Task: estimate the DFT-r2SCAN result for tetragonal Si4C3Ge (#115).
Answer: mean density of states in a window of roughly ±0.4 eV centred on EF 0.150 states/eV per atom

Task: estimate the r2SCAN+D3(BJ) result for antimony substituting for sulfur (Sb_{S}) in rhombohedral PdPtSTe (#160) (1 in every 7 substituted).
Answer: mean density of states in a window of roughly ±0.4 eV centred on EF 0.473 states/eV per atom

Q: What does PBE+D3(BJ) give for a neutral selenium-site vacancy (V_{Se}) (next to 3 Nb) in hexagonal FeNbSe4 (#187) (24 atoms per supercell)?
A: The mean density of states in a window of roughly ±0.4 eV centred on EF is 0.576 states/eV per atom, the spin polarization near EF is -8.13 %, the total magnetic moment per cell is 6.28 μB and the maximum local spin moment is 1.656 μB.

Task: estimate the WC result for cubic MnS2 (#205).
Answer: mean density of states in a window of roughly ±0.4 eV centred on EF 0.620 states/eV per atom, spin polarization near EF -95.36 % and maximum local spin moment 1.103 μB
As measured, MnS2 (pyrite, Pa-3) has an ordered moment of 5 μB (for Mn).